Computed values

According to PBEsol ΔSCF on r²SCAN+rVV10 geometries, a C atom (in C8H24N4Ta; bonded to 3 H and N; one of 8 alike) of reacted Ta(NMe2)5 (split into C8H24FN4Ta (with F from the slab, with no bond to the surface) and C2H6N (on Si)) on fluorine-passivated Si(100)-2×1 surface with a single F on every dimer atom (surface concentration Γ = 0.85 nm⁻²) (remark: its lab check passed, but had no case like this; other products may be lower) has an E_B(C 1s) (adsorbate-free surface E_vac = 0, calibrated to one experimental line) of 291.00 eV.
According to HSE, an O vacancy near the interface of HfO2/SiO2 on Si(001) (model 2) (2.8 Å into amorphous SiO2 from interface 3 (second SiO2/HfO2 interface), site bonded to 2 Si) (remark: one site in one model; a metastable level; the carrier is trapped on other atoms nearby; its rebonding leaves an atom further out short of a bond; the defect moves or rebonds away from this site; not converged with the cell's size; this method missed its lab check) has a trap energy E_T − E_V for the +2/+1 transition, referenced to the Si valence band of 0.63 eV, a distance of the (+2/+1) trap level below E_C of Si of 0.50 eV, a (+2/+1) charge transition level above the a-HfO2 VBM of 3.38 eV, an E_C − E_t (+2/+1, a-HfO2) of 2.18 eV, a (+2/+1) charge transition level above the a-SiO2 VBM of 4.27 eV and an E_C − E_t (+2/+1, a-SiO2) of 3.20 eV.
At the rev-vdW-DF2 level, solid Lu(phen)(acac)3 (molecular solid, P21/c, 4 f.u. per primitive cell, assumed isostructural with the erbium analogue) shows a ρ_calc of 1.613 g/cm^3 and a lattice parameter (unique axis) of 20.717 angstrom.
According to PBEsol ΔSCF on r²SCAN+rVV10 geometries, a Ru atom (in O3Ru; bonded to 3 O, and to Ge of the surface) of reacted RuO4 (split into O2Ru (on Ge and Si), O (on Ge and Si) and O (on Si)) on (2×1)-reconstructed Si0.5Ge0.5(100) with each dimer atom capped by a single Cl (surface concentration Γ = 0.82 nm⁻²) (remark: its lab check passed, but had no case like this; one random arrangement of the alloy; its calibration, in a metal, may not carry over; other products may be lower; less sure, as electrons probably drifted into a level that the hole pulls down; less sure for a transition metal in a compound) has an E_B(Ru 3d5/2) (adsorbate-free surface E_vac = 0, calibrated to one experimental line) of 286.93 eV.
According to LDA, monoclinic (P21/c) Hf0.5Zr0.5O2 with Si on 3.12% of the cation sites and Ce on 3.12% of the cation sites (stress-free, one quasi-random Hf15Zr15SiCeO64 cell) has an average clamped static dielectric constant of 18.5, an ε_min^S (static, smallest principal value) of 15.6, an intermediate principal value of the clamped static dielectric tensor of 18.8 and a highest principal component of the static clamped-strain permittivity of 20.9.
According to HSE, a substitutional Cl impurity at the Se site in MgSe8Zn7 (F-43m, no. 216) (ordered alloy, 16e Wyckoff site, mixed Zn3Mg1 coordination shell, average bond length 2.47 Å) (remark: this method missed its lab check) has a q_max (stable charge states) of 1 e and a lowest stable charge state of 0.00 e.
According to PBEsol (partly with r²SCAN force constants) + T-matrix and Boltzmann transport, a substitutional W impurity at the In site in indium(III) nitride (q = +3, defect density 1×10²⁰ cm⁻³, without phonon-carrier scattering) (remark: the same calculation in r2SCAN missed its lab check on dopants that give free carriers; from a small supercell, whose images affect the defect strongly; the host's gap nearly or wholly closes in this functional) has a mean inverse phonon lifetime at 0.5 THz from the defect mass difference alone of 0.0081 ns⁻¹, a mean inverse phonon lifetime at 1 THz from the defect mass difference alone of 0.15 ns⁻¹, a mean inverse phonon lifetime at 1.5 THz from the defect mass difference alone of 1.1 ns⁻¹, a mean inverse phonon lifetime at 2 THz from the defect mass difference alone of 6.4 ns⁻¹, a mean inverse phonon lifetime at 3 THz from the defect mass difference alone of 18 ns⁻¹ and a mean inverse phonon lifetime at 4 THz from the defect mass difference alone of 13 ns⁻¹.
At the r²SCAN-D4//ωB97X-D3(BJ) level, the gas-phase dissociative electron attachment e⁻ + BMe3(NHMe2) → BMe2(NHMe2)⁻ (as loosely held pieces) + CH3 (remark: not checked against measurements) shows a 0 K thermochemical limit for the reaction of 4.50 eV.
At the rev-vdW-DF2//r²SCAN+rVV10 level, the reaction InCl(g) → InCl* (adsorption of a growth species) on clean (001) surface of GaAs in the β2(2×4) structure (2.55 nm² slab cell) (remark: not checked against measurements) shows an E_ad (< 0 for a bound adsorbate) of -1.36 eV.
At the LAK on r²SCAN geometries level, a Ga atom (bonded to 4 O; 3.47 Å from the defect) at an O vacancy (charge 0; the missing O was bonded to 1 In, 1 Ga and 1 Zn; nearest metals Ga at 1.6 Å, Zn at 1.6 Å, In at 1.9 Å, Ga at 3.5 Å and Ga at 3.6 Å) in a-InGaZnO4 model prepared by cooling at 3 K/ps (remark: such values missed their lab check; a learned potential made the glass) shows a C_Q(⁷¹Ga) of 19.0 MHz.
At the HSE level, a substitutional Lu impurity at the Hf site paired with a substitutional Ti impurity at the Hf site in m-hafnia (charge +2, spin 3/2, about C1 symmetry, nucleus: O with 3 Hf at 2.03 to 2.19 Å, 4.03 Å from the atom with the most spin) shows a smallest-magnitude principal value of the ¹⁷O hyperfine tensor of -0.07 MHz, a ¹⁷O HFC principal value A_ii (second largest in magnitude) of -1.25 MHz, a ¹⁷O A-tensor eigenvalue of largest magnitude of -14.1 MHz and a core spin-polarisation contribution to A_iso(¹⁷O) of 4.18 MHz.
At the HSE06-D3(BJ)//r²SCAN+rVV10 level, the etch step (*Ge)3GeH + Br2(g) → (*Ge)2GeHBr + *GeBr (Br2 breaking the Ge-Ge back bond) on slab of Ge(111) whose top-layer atoms are each capped with one H (periodic slab with a lateral area of 1.25 nm²) (remark: not checked against measurements; a ligand bridges two atoms, which the equation doesn't show; other bonds change too) shows a product energy relative to the separated reactants of -0.10 eV.
At the LAK on r²SCAN geometries level, an In atom (bonded to 5 O; 3.71 Å from the defect) at an O vacancy with one H 3.9 Å away (charge -1; as H on metal; the missing O was bonded to 2 In and 1 Zn; the metals nearest to the vacant site are Ga at 1.1 Å, Zn at 1.8 Å, Zn at 2.0 Å, In at 3.3 Å and Zn at 3.4 Å) in amorphous In-Ga-Zn-O (In:Ga:Zn = 3:1:1) (remark: such values missed their lab check, which had only other elements; a learned potential made the glass; it may ionize in a larger cell; metals trap two of the electrons, and in HSE06 such forms are almost never as stable as charge +1) shows a C_Q(¹¹⁵In) of -335 MHz.
According to rev-vdW-DF2, CoCl adsorbed on Si-terminated CoSi2(111) precovered with 5.4 Co per nm² (1.12 nm² cell) has a minimum Co(ads)-Co(surf) bond distance of 2.41 angstrom, a d_min(Co–Si), adsorbate Co to surface Si of 2.51 angstrom, a d_min(Cl–Co), adsorbate Cl to surface Co of 2.33 angstrom and a d(Co–Cl) in the adsorbate of 2.20 angstrom.
At the PW6B95-D3(BJ)//ωB97X-D3(BJ) level, ZrHF3 + H2 → ZrH2F2 + HF (gas-phase protonolysis) (remark: the same calculation in ωB97M-V missed its lab check on transition metals' reaction enthalpies) shows an enthalpy change of the reaction at 298 K of 222.3 kJ mol⁻¹.
According to G0W0@ωB97X-D3(BJ)//ωB97X-D3(BJ), gaseous HfCl(NH3) (name: amminechlorohafnium) (remark: not checked against measurements) has a binding energy of the occupied level numbered 1 from the HOMO, degenerate sets counted once of 5.6 eV, a binding energy of the occupied level numbered 2 from the HOMO, degenerate sets counted once of 5.9 eV, a binding energy of the occupied level numbered 3 from the HOMO, degenerate sets counted once of 6.6 eV, a binding energy of the occupied level numbered 4 from the HOMO, degenerate sets counted once of 10.9 eV, a binding energy of the occupied level numbered 5 from the HOMO, degenerate sets counted once of 11.7 eV and a binding energy of the occupied level numbered 6 from the HOMO, degenerate sets counted once of 14.7 eV.
According to LAK ΔSCF on r²SCAN geometries, an In atom (with a share of the trapped electrons; neighbours O at 2.06, 2.21 and 2.33 Å; nearest metal Ga at 2.70 Å; 2.45 Å from the defect) at interstitial H (charge -1; as a hydroxyl; nearest metals Zn at 2.3 Å, Zn at 2.4 Å, In at 2.4 Å, Zn at 2.5 Å and Ga at 3.3 Å) in amorphous In-Ga-Zn-O (In:Ga:Zn = 2:1:2) (remark: not checked against measurements; a learned potential made the glass; it may ionize in a larger cell; metals trap two of the electrons, and in HSE06 such forms are almost never as stable as charge +1; without the cell's charged background, about 0.2 eV higher per unit of positive charge) has a core-electron binding energy shift ΔCEBE of In 3d from the In mean in the defect-free film of -0.53 eV.
According to ωB97M-V//ωB97X-D3(BJ), the gas-phase dissociation Cr(C2Me2)(CO)4 → Cr(CO)4 + MeC≡CMe (C2Me2: 2-butyne) (remark: not checked against measurements) has a BDE(0 K) of 1.93 eV.
According to rev-vdW-DF2, the reaction CH3CH2I* → C2H5* + I* on Ru(0001) precovered with 2.9 CH2CHCH2 per nm² (1.02 nm² cell) (remark: the program warned about an electronic state) has a r(C···I) of the scissile bond in the transition structure of 2.76 angstrom, a TS imaginary mode frequency with a frozen slab (absolute value) of 109 cm⁻¹, a net charge on the adsorbate at the saddle point (Bader partitioning) of -0.18 e and a zero-point energy correction to the forward activation energy of -0.06 eV.
At the r²SCAN level, Au at the Σ13 symmetric tilt grain boundary of fcc Cu with boundary plane (320) and tilt axis [001] (solute swapped for a Cu atom 2.7 Å from the plane of the boundary, one per 0.69 nm² of boundary area) (remark: this method missed its lab check) shows a solute segregation energy, referenced to a substitutional site in bulk Cu (negative values favour segregation) of -0.17 eV.
At the RPBE//r²SCAN+rVV10 level, the ligand transfer F* + AlCl(CH3)2 → Cl* + AlF(CH3)2, which hands Cl to a top Ni atom (originally bonded to 5 F) on NiF2(110) (lateral cell area of 1.20 nm²) (remark: not checked against measurements; the ligand ends on another atom) shows a reaction energy ΔE = E(separated products) − E(separated reactants) of -0.47 eV.
At the HISS level, a H interstitial paired with a N self-interstitial in gallium(III) nitride (total magnetic moment 1 μB for q = +1 and 0 μB for q = 0) (remark: such barriers missed their lab check, and real ones can be far lower) shows a classical barrier for electron capture at charge state +1 (configuration-coordinate diagram) of 0.51 eV, a Marcus-theory energy barrier to electron capture, initial charge +1 of 0.28 eV, a hole capture barrier E_b (classical, CCD, initial charge state q = 0) of 0.32 eV and a Marcus barrier height for hole trapping at the defect with charge 0 of 0.38 eV.
At the binary-encounter-Bethe (BEB) theory on G0W0 levels//ωB97X-D3(BJ) level, gaseous CoCl(CO)3 (name: tricarbonylchlorocobalt) (remark: not checked against measurements; a ground state's spin is unsure) shows a total electron ionization cross section at 70 eV of 14.9 Å², a total electron ionization cross section at 100 eV of 15.4 Å², a total electron ionization cross section at 200 eV of 13.6 Å², a total electron ionization cross section at 500 eV of 8.73 Å² and a total electron ionization cross section at 1000 eV of 5.51 Å².
According to r²SCAN, an added Y atom in a-SiCN:H (H content 21 at.%) (charge state q = +1, lowest-energy site per supercell, averaged over supercells) (remark: this method missed its lab check; the glass is a bond-switching model; the guest binds to a flaw of the glass in some cells) has a nearest-neighbor distance of Y of 2.12 angstrom.
According to harmonic transition-state theory on rev-vdW-DF2, the reaction MoCp2Cl2* → MoCp2Cl* + Cl* on Mo(110) precovered with 11.4 Si per nm² (simulation cell of 1.75 nm² in the surface plane) (remark: this method missed its lab check on clean surfaces' barriers; the surface itself rearranges; may be too fast, as any rise to the separated fragments isn't counted) has a log10 of the forward rate constant in s⁻¹ at 200 °C of 10.8, a log10 of the forward rate constant in s⁻¹ at 300 °C of 11.2 and a log10 of the forward rate constant in s⁻¹ at 400 °C of 11.5.
At the rev-vdW-DF2 level, Y_B in free-standing monolayer h-BN shows a favored charge state with the Fermi energy at the gap centre of 0.00 e.
At the PBE0-D3(BJ)//ωB97X-D3(BJ) level, gas-phase protolytic ligand exchange between YCl3 and CH3CH(CH3)OH forming Y(CH3CH(CH3)O)Cl2 and HCl (remark: the same calculation in ωB97M-V missed its lab check on transition metals' reaction enthalpies) shows an enthalpy change of the reaction at 298 K of 30.2 kJ mol⁻¹.
At the r²SCAN ΔSCF on HSE06 geometries level, an added F atom (bonded to 1 Si at 1.70 Å and 1 Al at 1.82 Å with an angle of 112°; 0.6 Å into the amorphous Al2O3 from the interface) at an O vacancy with added 2 F (charge 0; 0.2 Å into the amorphous Al2O3 from the interface) in a stack of amorphous Al2O3 on amorphous SiO2 (remark: atoms' shifts narrowly missed their lab check; one small model of the interface) shows a XPS binding energy of F 1s from the valence-band edge of amorphous Al2O3, with single-line calibration to experiment of 686.41 eV.
According to DD-PBE0 on HSE06 geometries, N on O's site next to W on Hf's site in HfZrO4 (Pc) (polar orthorhombic phase, Hf and Zr in alternate (001) planes, charge -1, spin 1, on the O site with 2 Hf and 2 Zr at a mean 2.19 Å, about C1 symmetry, nucleus: W with 1 N at 2.05 Å and 6 O at 2.06 to 2.30 Å, part of the defect and with the most spin) (remark: transition-metal guests' couplings missed their lab check; the orbital term is left out, and may be large; the isotropic part lacks core polarization) has an axial hyperfine parameter b for ¹⁸³W (with A∥ = a + 2b) of 8.70 MHz.
According to rev-vdW-DF2 with spin-orbit coupling, AbC AcB-stacked ZrSSe on SnSe2, with ZrSSe ordered Se-Zr-S from the bottom (site letters run upward, cations lowercase and anions uppercase, layers constrained to equal in-plane lattice constants) (remark: not checked against measurements) has a VBM at Γ relative to the vacuum level above of -5.794 eV, a share of the VBM partial charge density in layer 1 from the bottom of 94 %, a share of the VBM partial charge density in layer 2 from the bottom of 6 %, a M-point conduction-band minimum (CBM) measured from the upper-surface vacuum level of -5.331 eV, a layer-resolved CBM weight (layer 1, numbered bottom to top) of 38 % and a layer-resolved CBM weight (layer 2, numbered bottom to top) of 62 %.
At the ωB97M-V/C-PCM//B3LYP-D4 level, F⁻-induced rupture of the Si–Si bond in the model SiGe cluster Si(OH)3-Si(SiH3)2GeH3 in water (extra explicit waters: 3, etchant: 1 M, mechanism: associative) (remark: this method missed its lab check) shows a G_rel of the product complex (25 °C, reference: infinitely separated reactants) of -69.7 kJ mol⁻¹.
At the rev-vdW-DF2 level, the loss of one H atom from adsorbed NH3 to the Rh(211) surface, leaving NH2* and H*, at a CH2CHCH2 precoverage of 2.8 per nm² (simulation cell of 1.07 nm² in the surface plane) (remark: this method missed its lab check on clean surfaces' barriers) shows an intrinsic activation energy of the surface step, from the adsorbed reactant of 1.26 eV, an E_TS − E(separately adsorbed products) of 1.33 eV, an E_TS relative to the gas-phase reactant of 0.38 eV and a change in apparent activation energy relative to the clean surface, both measured from the gas phase of 0.72 eV.